r²SCAN run on NiTiZr [Pnma] finished: plasma frequency = 2.59 eV, root-mean-square Fermi velocity = 2.25 ×10⁵ m/s, product of electrical resistivity ρ and carrier mean free path λ = 18.7 ×10⁻¹⁶ Ω m², minimum plasma energy ħω_p = 2.45 eV, maximum plasma energy ħω_p = 2.81 eV, ρ × λ (best axis) = 14.4 ×10⁻¹⁶ Ω m²
r²SCAN run on WNbTaTi [F-43m] finished: plasma frequency = 5.29 eV, root-mean-square Fermi velocity = 4.11 ×10⁵ m/s, product of electrical resistivity ρ and carrier mean free path λ = 7.97 ×10⁻¹⁶ Ω m²
r²SCAN run on L12 Al3Tm finished: plasma frequency = 6.24 eV, root-mean-square Fermi velocity = 10.1 ×10⁵ m/s, product of electrical resistivity ρ and carrier mean free path λ = 13.6 ×10⁻¹⁶ Ω m²
r²SCAN run on PdTiHf2 [P4/mmm] finished: plasma frequency = 3.16 eV, root-mean-square Fermi velocity = 3.16 ×10⁵ m/s, product of electrical resistivity ρ and carrier mean free path λ = 16.7 ×10⁻¹⁶ Ω m², minimum plasma energy ħω_p = 3.15 eV, maximum plasma energy ħω_p = 3.18 eV, ρ × λ (best axis) = 16.6 ×10⁻¹⁶ Ω m²